First-principles data

Compound, Symmetry, System, Method, Remark, Surface energy [J/m²]
Ta₄AlC₃ MAX phase, -, (0001) face, PBEsol, -, 2.43
LiCa₂FeN₂, P4₂/mnm, (101) face, r²SCAN, may be polar, 1.12
Y₂TlPb₃, Cmmm, (131) face, r²SCAN, -, 0.61
AgMg₁₅S₁₆, I4/mmm, (001) face, r²SCAN, -, 0.47
Ga₂₆AlN₂₇, Fm3̄m, (100) face, r²SCAN, -, 1.09
La₃CuSi₂, Pnma, (001) face, r²SCAN+rVV10, -, 1.01
Ba₃Bi₂MgO₉, P6₃/mmc, (101̄1) face, r²SCAN+rVV10, perhaps lowered by a distortion, 1.19
CdAlBiTe, R3m, (011̄8) face, r²SCAN, -, 0.37
Tl₃VSe₂S₂, Fmm2, (110) face, r²SCAN+rVV10, -, 0.31
Pb₂TeO₅, C2/c, (101̄) face, r²SCAN+rVV10, -, 0.67
CdSe, P6₃mc, (101̄3) face, r²SCAN+rVV10, may be polar, 0.84
C40 VSi₂, P6₄22, (112̄1) face, r²SCAN, -, 2.05
Rh₃Sb₂, P6̄m2, (505̄1) face, r²SCAN, -, 1.27
Pd16B3, C2/c, (001) surface, RPBE, -, 1.21
Y₃In₅, Cmcm, (111) face, r²SCAN, -, 0.90
Lu₃TlC, Pm3̄m, (100) face, r²SCAN, -, 1.44